Calculated properties

Task: estimate the r²SCAN ΔSCF result for an In atom (with a share of the trapped electrons; neighbours O at 2.16, 2.18, 2.30 and 2.50 Å; nearest metal Ga at 2.78 Å; 3.07 Å from the defect) at an O vacancy holding one H (charge -1; as H on metal; the missing O was bonded to 3 In; nearest metals In at 2.0 Å, In at 2.1 Å, In at 2.3 Å, In at 3.1 Å and In at 3.3 Å) in amorphous multicomponent oxide with In, Ga and Zn cations in a mole ratio of 4:1:1 (remark: not checked against measurements; a learned potential made the glass; metals trap two of the electrons, and in HSE06 such forms are almost never as stable as charge +1; includes a lasting rearrangement of the glass; without the cell's charged background, about 0.2 eV higher per unit of positive charge).
Answer: ΔBE(In 3d) relative to the In mean in the defect-free film -0.02 eV

Task: estimate the HSE06 ΔSCF on r²SCAN geometries result for an In atom (with a share of the trapped electrons; neighbours O at 2.12, 2.37, 2.39, 2.40 and 2.50 Å; nearest metal Zn at 2.70 Å; 2.66 Å from the defect) at interstitial H (charge -1; as a hydroxyl; nearest metals Zn at 2.5 Å, Zn at 2.5 Å, In at 2.7 Å, Ga at 2.7 Å and Zn at 3.2 Å) in amorphous multicomponent oxide with In, Ga and Zn cations in a mole ratio of 2:1:3 (remark: not checked against measurements; a learned potential made the glass; it may ionize in a larger cell; metals trap two of the electrons, and in HSE06 such forms are almost never as stable as charge +1; without the cell's charged background, about 0.2 eV higher per unit of positive charge).
Answer: ΔBE(In 3d) relative to the In mean in the defect-free film -0.78 eV

Task: estimate the LAK ΔSCF on r²SCAN geometries result for an In atom (neighbours O at 2.11, 2.12, 2.13, 2.24, 2.26 and 2.34 Å; nearest metal Zn at 2.94 Å; 2.69 Å from the defect) at interstitial H (charge +1; as a hydroxyl; nearest metals Zn at 2.5 Å, Zn at 2.5 Å, In at 2.7 Å, In at 2.7 Å and In at 2.8 Å) in amorphous indium zinc oxide with an atomic In:Zn ratio of 5:1 (remark: not checked against measurements; a learned potential made the glass; without the cell's charged background, about 0.2 eV higher per unit of positive charge).
Answer: ΔBE(In 3d) relative to the In mean in the defect-free film -0.20 eV

Task: estimate the HSE06 ΔSCF on r²SCAN geometries result for an In atom (neighbours O at 2.04, 2.05, 2.14 and 2.31 Å; nearest metal Ga at 3.09 Å; 2.71 Å from the defect) at an O vacancy (charge +2; the missing O was bonded to 2 In and 1 Ga; nearest metals Ga at 2.1 Å, In at 2.5 Å, In at 2.7 Å, In at 3.1 Å and In at 3.2 Å) in amorphous indium gallium oxide with an atomic In:Ga ratio of 3:1 (remark: not checked against measurements; a learned potential made the glass; without the cell's charged background, about 0.2 eV higher per unit of positive charge).
Answer: ΔBE(In 3d) relative to the In mean in the defect-free film 0.80 eV

Task: estimate the PBEsol ΔSCF on HSE06 geometries result for an In atom (bonded to 5 O at 2.04 to 2.34 Å; 2.2 Å from the defect's centre; 3.1 Å into the amorphous In3GaZn2O8 from the interface) at an O vacancy (charge +2; 4.0 Å into the amorphous In3GaZn2O8 from the interface) in a stack of bilayer of a-HfO₂ on top of a-In₃GaZn₂O₈ (remark: atoms' shifts narrowly missed their lab check; one small model of the interface; atoms move off their sites; the defect has rebonded away from its first site).
Answer: In 3d XPS peak shift toward higher binding energy from the average position inside the amorphous In₃GaZn₂O₈ before the defect is introduced 0.74 eV, initial-state In 3d CLS vs. the mean line of the defect-free a-In₃GaZn₂O₈ interior 0.79 eV and final-state term in ΔEB(In 3d), taking the interior mean of the defect-free amorphous In₃GaZn₂O₈ as zero -0.05 eV

Task: estimate the r²SCAN ΔSCF result for an In atom (with a share of the trapped electrons; neighbours O at 2.10, 2.17, 2.21 and 2.33 Å; H at 1.93 Å; nearest metal In at 2.98 Å; 1.68 Å from the defect) at an O vacancy holding one H (charge -1; as H on metal; the missing O was bonded to 3 In; nearest metals In at 1.7 Å, In at 1.8 Å, In at 2.2 Å, Zn at 3.1 Å and In at 3.2 Å) in amorphous InGaZnO4 (remark: not checked against measurements; a learned potential made the glass; it may ionize in a larger cell; metals trap two of the electrons, and in HSE06 such forms are almost never as stable as charge +1; without the cell's charged background, about 0.2 eV higher per unit of positive charge).
Answer: ΔBE(In 3d) relative to the In mean in the defect-free film -0.67 eV

Task: estimate the r²SCAN ΔSCF result for the nearest metal to an H on metal at an O vacancy holding two H (charge +2) in amorphous multicomponent oxide with In, Ga and Zn cations in a mole ratio of 3:1:2 (remark: not checked against measurements; a learned potential made the glass; without the cell's charged background, about 0.2 eV higher per unit of positive charge; some sites include a lasting rearrangement of the glass).
Answer: In 3d XPS binding-energy shift from the element's average in the defect-free film (mean over 4 In-occupied sites) 0.26 eV, lowest shift in In 3d core-electron binding energy (ΔCEBE) among 4 indium sites, measured from the indium mean in the defect-free film -0.09 eV and Eb(In 3d, highest of 4 In sites) − Eb(In 3d, defect-free film mean) 0.50 eV

Task: estimate the LAK ΔSCF on r²SCAN geometries result for an In atom (neighbours O at 2.06, 2.13, 2.14, 2.20 and 2.24 Å; nearest metal Ga at 3.05 Å; 2.21 Å from the defect) at an O vacancy (charge +2; the missing O was bonded to 1 In and 2 Ga; nearest metals Ga at 2.1 Å, In at 2.2 Å, Ga at 2.6 Å, Ga at 2.8 Å and In at 3.6 Å) in amorphous indium gallium oxide with an atomic In:Ga ratio of 2:1 (remark: not checked against measurements; a learned potential made the glass; includes a lasting rearrangement of the glass; without the cell's charged background, about 0.2 eV higher per unit of positive charge).
Answer: ΔBE(In 3d) relative to the In mean in the defect-free film 0.56 eV

Q: What does LAK ΔSCF on r²SCAN geometries give for an In atom (with a share of the trapped electrons; neighbours O at 2.12, 2.19, 2.21 and 2.49 Å; nearest metal In at 2.70 Å; 3.76 Å from the defect) at interstitial H (charge -1; as a hydroxyl; nearest metals Ga at 2.4 Å, Ga at 2.5 Å, In at 2.6 Å, Ga at 2.8 Å and In at 3.2 Å) in amorphous multicomponent oxide with In, Ga and Zn cations in a mole ratio of 2:3:1 (remark: not checked against measurements; a learned potential made the glass; the structure isn't a minimum in HSE06; metals trap two of the electrons, and in HSE06 such forms are almost never as stable as charge +1; without the cell's charged background, about 0.2 eV higher per unit of positive charge)?
A: The ΔBE(In 3d) relative to the In mean in the defect-free film is -0.26 eV.

Task: estimate the HSE06 ΔSCF on r²SCAN geometries result for an In atom (with a share of the trapped electrons; neighbours O at 2.10, 2.19, 2.25 and 2.30 Å; nearest metal Ga at 2.67 Å; 1.52 Å from the defect) at an O vacancy with one H 3.5 Å away (charge -1; as H on metal; the missing O was bonded to 1 In and 2 Ga; the metals nearest to the vacant site are In at 1.5 Å, Ga at 1.7 Å, In at 2.6 Å, Ga at 2.9 Å and Ga at 3.2 Å) in amorphous In-Ga-Zn oxide (In:Ga:Zn = 1:2:1) (remark: not checked against measurements; a learned potential made the glass; metals trap two of the electrons, and in HSE06 such forms are almost never as stable as charge +1; without the cell's charged background, about 0.2 eV higher per unit of positive charge).
Answer: ΔBE(In 3d) relative to the In mean in the defect-free film -0.92 eV

Q: What does HSE06 ΔSCF give for an In atom (bonded to 5 O at 2.08 to 2.44 Å; 2.4 Å from the defect's centre; 6.0 Å into the amorphous InGaZnO4 from the other interface) at an O vacancy with added F (charge +1; 6.0 Å into the amorphous InGaZnO4 from the interface) in a stack of amorphous Al2O3 on amorphous InGaZnO4 (remark: atoms' shifts narrowly missed their lab check; one small model of the interface; includes a wider rearrangement of the stack)?
A: The ΔEB(In 3d) relative to the same atom in the defect-free system is 0.31 eV.

Task: estimate the r²SCAN ΔSCF result for an In atom (neighbours O at 2.09, 2.11, 2.25 and 2.35 Å; H at 1.73 Å; nearest metal In at 3.15 Å; 1.73 Å from the defect) at an O vacancy with one H 2.5 Å away (charge -1; as H on metal; the missing O was bonded to 3 In; the metals nearest to the vacant site are In at 1.6 Å, In at 1.9 Å, In at 2.2 Å, Ga at 3.2 Å and In at 3.5 Å) in amorphous In-Ga oxide (In:Ga = 1:1) (remark: not checked against measurements; a learned potential made the glass; metals trap two of the electrons, and in HSE06 such forms are almost never as stable as charge +1; without the cell's charged background, about 0.2 eV higher per unit of positive charge).
Answer: ΔBE(In 3d) relative to the In mean in the defect-free film -0.29 eV